According to HSE06 on r2SCAN geometries, an O atom (bonded to 3 In and 1 Ga at 1.90 to 2.32 Å) in amorphous indium gallium zinc oxide with an atomic ratio of In:Ga:Zn = 3:2:1 (sample 4, generated by quenching, no defect introduced) (remark: such values missed their lab check; a learned potential made the glass) has a quadrupole coupling C_Q of ¹⁷O of 4.67 MHz.
According to hybrid DFT (HSE06), extra O atom at an interstitial site near the amorphous HfO₂/amorphous Al₂O₃ interface (d = 3.1 Å from interface 1 into a-HfO₂, first shell: 2 Hf / 1 O (charge +2), 3 Hf (charge -2)) (remark: one site in one model; the defect moves or rebonds away from this site; this method missed its lab check) has an isotropic O-17 hyperfine coupling of the atom with the most spin (charge state -1) of -66.7 MHz.
According to DD-r2SCAN, Ru on Ga's site in zinc-blende GaAs (F-43m) (in its lowest form at each charge) (remark: the spin is unsure) has a relaxation volume (charge -1, Fermi level at the valence band top) of -1.2 Å³, a relaxation volume (charge -1, Fermi level at the conduction band bottom) of -19.4 Å³, a slope of the formation energy with tensile biaxial strain in the (001) plane (charge -1, Fermi level at the valence band top) of 6 meV/%, a slope of the formation energy with tensile strain under uniaxial stress along [110] (charge -1, Fermi level at the valence band top, minimum over orientations) of -19 meV/% and a slope of the formation energy with tensile strain under uniaxial stress along [110] (charge -1, Fermi level at the valence band top, maximum over orientations) of 26 meV/%.
At the HSE06 on r2SCAN+rVV10 geometries level, tetragonal (P42/nmc) HfO₂ co-doped with 12.5 at.% Al and 6.25 at.% Mo (cation basis) (unstressed, disorder represented by a single Hf₂₆Al₄Mo₂O₆₄ quasirandom cell) (remark: not checked against measurements; the tetragonal cell is distorted, and is tetragonal only on average) shows a highest filled level relative to the polar Pca21 phase's (aligned at the anions) of -0.14 eV and a lowest empty level relative to the polar Pca21 phase's (aligned at the anions) of 0.28 eV.
According to TASK on r2SCAN geometries, heavily doped β-Ga₂O₃ (C2/m) in which V occupies 1.67% of the Ga positions (N_V = 6.3×10²⁰ cm⁻³) (ordered array of neutral impurities, 6 nearest-neighbor O, pure host's r2SCAN lattice, spin-orbit coupling neglected) (remark: not checked against measurements) has a mean energy of the majority-spin V d level in the conduction band (above the valence band edge) of 5.67 eV, a bottom of the majority-spin V d level in the conduction band (above the valence band edge) of 5.56 eV, a top of the majority-spin V d level in the conduction band (above the valence band edge) of 5.77 eV, a filling of the majority-spin V d level in the conduction band of 0.0 % and a share on V of the majority-spin V d level in the conduction band of 66 %.
At the RPBE + transition-state theory with a kT/h prefactor level, near-interfacial V_O in an amorphous HfO₂/SiO₂ bilayer, both layers amorphous (1.3 Å into the amorphous HfO2 from interface 2, total charge 0, reaction: the O vacancy + H2 → 2 H on its cations) (remark: one path at one site in one model; not checked against measurements) shows a log10 of the zero-point-corrected reverse rate per second (at 125 °C) of -12.4 and a log10 of the zero-point-corrected reverse rate per second (at 400 °C) of -1.8.
According to HSE06-D3(BJ)//r2SCAN+rVV10, the reaction Al* + F* + Zn(C2H5)2(g) → Al(C2H5)* + ZnF(C2H5)(g) at a top Al atom (originally bonded to 3 N and 3 F) on AlN(0001) at θ(F) = 0.75 ML with respect to top-layer Al (cell area 1.33 nm²) (remark: not checked against measurements; the polar slab has an unscreened field) has a reaction energy of the ligand's uptake of 0.25 eV.
At the r2SCAN-D4//ωB97X-D3(BJ) level, the product complex of the gas-phase abstraction Sc(Me-amd)3 + OH → Sc(CH3NC(CH3)NCH2)(Me-amd)2 + H2O (doublet; Me-amd: N,N'-dimethylacetamidinate) (remark: not checked against measurements) shows an enthalpy at 298 K relative to the separated reactants of -185.4 kJ/mol.
At the HSE06 ΔSCF on r2SCAN+rVV10 geometries level, a C atom (bonded to 2 H and 2 C; one of 2 alike) of intact adsorbed butanal on hydroxylated anatase TiO2(001), with 4.7 terminal OH per nm² (coverage 0.78 per nm²) (remark: the real surface's full reconstruction is left out; at best metastable, as a reacted form is lower; a bond of the surface opens) shows a core-level C 1s binding energy (from the vacuum level of the adsorbate-free surface, calibrated to one measured line) of 290.68 eV.
At the harmonic transition-state theory on rev-vdW-DF2 level, the reaction Ir(MeCp)(cod)* → Ir(cyclo[C(CH2)CHCHCHCH])(cod)* + H* on Ir(211) precovered with 5.5 H per nm² (1.82 nm² cell, cod: 1,5-cyclooctadiene) (remark: this method missed its lab check on clean surfaces' barriers; the barrier may be far too high, as the path may not begin at the reactant's lowest pose; any barrier to entering the layer is left out; may be too fast, as any rise to the separated fragments isn't counted) shows a log10 of the reaction probability per collision from the gas (300 °C, if the layer doesn't block it) of 0.0.
According to rev-vdW-DF2//r2SCAN+rVV10, the reaction O-H* + SiH3(NiPr2) → O-SiH3* + HNiPr2 (first ligand exchange) on 4H-SiC(0001), with one OH on each top Si atom (0.98 nm² cell) (remark: r2SCAN+rVV10 missed its lab check on barriers; a higher saddle may lie on the way; a lower path may exist; includes a rearrangement after desorption; on the hexagonally stacked one of this polytype's two terraces) has an overall barrier (largest rise from any state to a later one, desorption included) of 0.59 eV.
At the hybrid DFT (HSE06) level, the gallium–niobium complex (Ga_Zr–Nb_Zr) in monoclinic ZrO₂ (P2₁/c, #14) (charge +1, spin 1/2, about C1 symmetry, nucleus: Zr with 7 O at 2.04 to 2.27 Å, 2.27 Å from the atom with the most spin) (remark: a lower, rearranged state exists) shows a quadrupole coupling eQVzz/h of ⁹¹Zr of -34.1 MHz, a field-gradient asymmetry η of 0.26, a net spin on the atom (in its Voronoi cell) of -0.013 electrons, a net s spin on the atom (in its PAW sphere) of -0.002 electrons, a net p spin on the atom (in its PAW sphere) of -0.001 electrons and a net d spin on the atom (in its PAW sphere) of -0.009 electrons.
At the TASK level, near-interfacial V_O in an amorphous ZrO₂/Al₂O₃ bilayer, both layers amorphous (within a-Al₂O₃, 1.9 Å beyond interface 1, first shell of 3 Al) (remark: one site in one model; includes a wider rearrangement of the stack; not converged with the cell's size; a lower structure may be missing; the same calculation in HSE06 missed its lab check) shows an effective correlation energy U (charge +1) of -1.44 eV.
According to hybrid DFT (HSE06), a mercury dopant on an indium site (Hg_In) in bixbyite In₂O₃ (charge 0, spin 1/2, on the In site with 6 O at a mean 2.19 Å, about C2 symmetry, nucleus: O with 3 In at 2.17 to 2.22 Å and 1 Hg at 2.25 Å, 2.81 Å from the atom with the most spin, mean of 2 alike) has a net p spin on the atom (in its PAW sphere) of 0.146 electrons.
At the level of a mean-field microkinetic model on r2SCAN+rVV10//rev-vdW-DF2 (worse than guessing on published processes), Si-terminated C49-TiSi₂(021) (axes a < c < b) under thermal ALD of TiSi₂ with Ti(CH₃CH(CH₃)O)4 and SiH₃N(CH₃)₂ pulses in that sequence (doses: 10 Pa for 2 s then 100 Pa for 10 s, with 5 s purges) (remark: this model missed its lab check; growth from the precursor alone may be false; the model has no sink for the precursor's carbon, so any that stays limits growth; no growth of TiSi2, with solid Si3N4 favoured; that may be false, as this functional puts deposition too far uphill) shows a net Si growth per cycle (200 °C) of 0.00 atoms/nm² and a net Ti growth per cycle (200 °C) of 0.00 atoms/nm².
According to rev-vdW-DF2, the band of the symmetric N-C stretch of CH3 bonded to N (mixed with the rock of CH3 bonded to N; Si-N stretch of N bonded to two C and Si; one mode per cell) at the reacting site after the step SiMe3(NMe2) → SiMe3* + NMe2* on bare α-quartz SiO₂(0001) with a siloxane-bridged termination (simulation cell of 1.4 nm²) (remark: such values missed their lab check in r2SCAN+rVV10; the product may have lower forms) has a harmonic wavenumber of 990 cm-1.
According to HSE06 on r2SCAN geometries, an O atom (bonded to 4 In; 3.18 Å from the defect) at an O vacancy holding one H (charge +1; as H on metal; the missing O was bonded to 3 In; nearest metals In at 2.2 Å, In at 2.5 Å, In at 2.6 Å, In at 2.8 Å and Ga at 3.0 Å) in amorphous In-Ga-O with In:Ga = 3:1 (remark: such values missed their lab check; a learned potential made the glass) has a quadrupole coupling C_Q of ¹⁷O of 4.07 MHz.
According to r2SCAN+rVV10//rev-vdW-DF2, atomic phosphorus adsorbed as a layer on Rh(100) (A = 1.16 nm²) (remark: a forced packing, past saturation) has a mean formation energy per adsorbate (14.6 per nm², against PH3(g) and H2(g)) of -1.41 eV and a mean formation energy per adsorbate (16.3 per nm², against PH3(g) and H2(g)) of -1.17 eV.
At the DD-r2SCAN level, an osmium dopant on a titanium site (Os_Ti) in tetragonal TiSrO₃ (I4/mcm, #140) (overall spin moment 1 μB when the defect charge is +3, 2 μB when it is +2) (remark: depends on the cell's size; may include a distortion of the host itself; such values missed their lab check) shows a relaxation energy (charge +3, from the geometry of charge +2) of 0.82 eV, a Huang Rhys factor (charge +3, from the geometry of charge +2) of 15, an effective phonon energy (charge +3, along the +3/+2 configuration coordinate) of 45 meV, a relaxation energy (charge +2, from the geometry of charge +3) of 0.85 eV, a Huang Rhys factor (charge +2, from the geometry of charge +3) of 15 and an effective phonon energy (charge +2, along the +3/+2 configuration coordinate) of 46 meV.
According to r2SCAN on r2SCAN+rVV10 geometries, the reaction Si-O + HF → Si-F + H-O of one molecule with one Si-O bond in amorphous Y2Si2O7 (at one 1.61 Å bond picked for a low transition state, with the attacked Si bonded to 4 O, and the leaving O to 1 Si and 2 Y at angles of 88° and 141° to the bond) (remark: the same calculation in r2SCAN+rVV10 missed its lab check on reaction energies; a learned potential made the glass; other bonds change too; the search is unsure in glasses with a metal; the molecule splits at another bond first; the attacked bond doesn't fully break) has a reaction energy (from the free gas and the empty glass, negative if favourable) of -0.30 eV.
According to rev-vdW-DF2, an ordered monolayer of the sulfonic acid C6H6O3S (R-SO3H → RSO3* + H*, R = phenyl, H* on a surface anion) on bare (010) facet of the β polymorph of Ga₂O₃ (areal density 2.91 nm⁻², 2-molecule supercell) (remark: this kind of calculation missed its lab check; such tilts were far too large) has a mean tilt of the tails from the surface normal of 55.5 degrees.
At the r2SCAN+rVV10 on r2SCAN geometries level, a single interstitial Co atom in a-MgAl₂O₄ (charge 0 e, most stable site in each amorphous cell, cell-averaged) (remark: not checked against measurements; a learned potential made the glass) shows a solution energy (against bulk Co) of 3.01 eV and a solution energy (against a free Co atom) of -1.89 eV.
At the harmonic transition-state theory on r2SCAN+rVV10//rev-vdW-DF2 level, the reaction RuCp2* → Ru(Cp)* + (Cp)* on Al-terminated RuAl(100) precovered with 16.1 H per nm² (A = 1.61 nm²) (remark: the same calculation in rev-vdW-DF2 missed its lab check on clean surfaces' barriers; any barrier to entering the layer is left out; the saddle is mainly another motion than the bond's breaking; may be too fast, as any rise to the separated fragments isn't counted) shows a log10 of the reaction probability per collision from the gas (300 °C, if the layer doesn't block it) of -3.8.
At the PBEsol ΔSCF on r2SCAN+rVV10 geometries level, a C atom (bonded to 3 H and B; one of 3 alike) of intact adsorbed BMe3 on OH- and H-passivated Si(100)-2×1 (one of each per dimer, OH lining one side of the row and H the other) (adsorbed at a surface density of 0.85 × 10¹⁴ per cm²) (remark: not checked against measurements; the surface is metastable, as it has a lower form) shows a core-level C 1s binding-energy shift (relative to C bonded to 3 H and B in gaseous BMe3) of -2.38 eV.
According to r2SCAN with HSE06 band edges, a cadmium dopant on a gallium site (Cd_Ga) in Al₃GaP₄ (P4̄3m, #215) (ordered alloy) (remark: this method missed its lab check) has a highest stable charge of 1 e and a lowest stable charge of -1 e.
According to ωB97M-V//r2SCAN+rVV10, the reaction O-H* + SiCl4 → O-SiCl3* + HCl (first ligand exchange) on germanium (100)-(2×1) surface passivated with one OH and one H per dimer, OH groups in a line on one side of the dimer row (surface supercell of 1.28 nm²) (remark: not checked against measurements) has an adsorption energy before reaction (negative if bound) of -0.59 eV, a reaction energy (from the separated reactants to the separated products) of -0.71 eV, a reaction energy (from the separated reactants to the adsorbed products, before desorption) of -1.08 eV and a desorption energy of the gaseous product of 0.37 eV.
At the PBEsol on rescaled r2SCAN geometries level, a free-standing 0.83 nm thick (110) film of OsSi (Pm-3m) (4 atomic layers) (remark: not checked against measurements) shows an excess energy over the bulk crystal (0 K) of 0.394 eV/atom and an excess energy per nominal surface area (0 K) of 2.07 J/m².
At the hybrid DFT (HSE06) level, the V_O + 2H defect close to the Si₄O₅N₂/Si(001) interface (1.5 Å into the a-Si₄O₅N₂ from interface 1) (remark: one site in one model; not checked against measurements) shows a passivation reaction energy (negative if exothermic) exchanging atoms with H2 molecules (Fermi level at mid-gap of Si) of -0.13 eV.
According to G0W0@ωB97X-D3(BJ)//ωB97X-D3(BJ), gaseous Zr(NCO)(NMe2)3 (name: tris(dimethylamido)(isocyanato)zirconium) (remark: not checked against measurements) has a binding energy of occupied level 1 (counted from the highest, with levels of like energy grouped) of 8.5 eV, a binding energy of occupied level 2 (counted from the highest, with levels of like energy grouped) of 10.2 eV, a binding energy of occupied level 3 (counted from the highest, with levels of like energy grouped) of 11.0 eV, a binding energy of occupied level 4 (counted from the highest, with levels of like energy grouped) of 11.4 eV, a binding energy of occupied level 5 (counted from the highest, with levels of like energy grouped) of 13.2 eV and a binding energy of occupied level 6 (counted from the highest, with levels of like energy grouped) of 14.0 eV.
At the r2SCAN+rVV10 level, the band of the scissor of CH2 bonded to C and N (mixed with the antisymmetric deformation of CH3 bonded to C; 2 modes per cell) at the reacting site before the step O-H* + O-SiH2(NEt2)* → (O)2SiH2* + HNEt2 (earlier: SiH2(NEt2)2 binds at O-H and loses NEt2 as HNEt2) on a-InGaZnO₄ terminated by OH at an areal density of 6.9 nm⁻² (simulation cell of 1.2 nm²) (remark: not checked against measurements; one small patch, and a learned potential made the glass) shows an infrared intensity (per cell, field normal to the surface) of 4.4 km/mol.
According to RPBE//rev-vdW-DF2, MoCl₄* on N(CH₃)₂-precovered Si-terminated t-MoSi₂(112) (4.0 N(CH₃)₂ per nm²) (A = 1.24 nm²) (remark: the same calculation in rev-vdW-DF2 missed its lab check on clean surfaces; the surface itself rearranges; a bond is so stretched that an adsorbate may be little more than its pieces; the layer rearranges into a higher form than its reference, and a lower one may exist; an adsorbed state may be short-lived) has an adsorption energy (negative if bound) of 2.85 eV.
According to optB86b-vdW on r2SCAN geometries, a bismuth dopant on a nickel site (Bi_Ni) in AlNi (Pm3̄m, #221) (remark: not checked against measurements; may not be converged with the cell's size) has a solution energy (against bulk Bi and bulk Ni) of 5.25 eV.